Mg2Al3GaS4Se4 [P1] / DFT-HSE06 / calculated bandgap: 3.8 eV
Fe4IrAl5 intermetallic, thin film exposing the (110) face, ~8 Å thick, outermost Al replaced by In / DFT (LDA) / calculated bandgap: 0.0 eV
zinc cadmium mercury sulfide ZnCd3Hg2S6 [P1, #1] / DFT-r2SCAN / calculated bandgap: 1.1 eV
Sc4Zr5 intermetallic [I4/mmm, #139], (110)-oriented surface, t_film = 6.7 Å / DFT-HSE06 / calculated bandgap: 0.0 eV
strontium palladium antimonide SrPd2Sb2, thin film exposing the (100) face, thickness t ≈ 14 Å / HISS / calculated bandgap: 0.0 eV
lanthanum yttrium lutetium phosphide LaY3LuP5 [Cm, #8] / DFT-HSE06 / calculated bandgap: 0.0 eV
LuB2C [Pbam, #55] / DFT-HSE06 / calculated bandgap: 0.0 eV
In2Al3P4Sb (010) [Cm, #8], t_film = 4.1 Å / HISS / calculated bandgap: 2.8 eV
strontium palladium phosphide SrPd2P4 [I4/mmm, #139], (100)-oriented surface, t_film = 6.9 Å / DFT-PBEsol / calculated bandgap: 0.0 eV
tungsten molybdenum germanide WMo4Ge10 [Fmmm, #69] / HSEsol / calculated bandgap: 0.0 eV
hafnium zirconium molybdenum carbide HfZr2MoC4 [R3m, #160] / DFT-HSE06 / calculated bandgap: 0.0 eV
Zr2Ir2SiGe [Pmn21, #31] / rev-vdW-DF2 / calculated bandgap: 0.0 eV